According to DFT (PBEsol), CdHg2ZnS4 (space group #38) has a mean atomic volume of 23.6 Å^3/atom.
According to CHGNet 0.3.0 (machine-learned potential), PtNiGeSi (space group #31) (uniaxially strained by +0.8% along [001]) has a mean atomic volume of 14.6 Å^3/atom.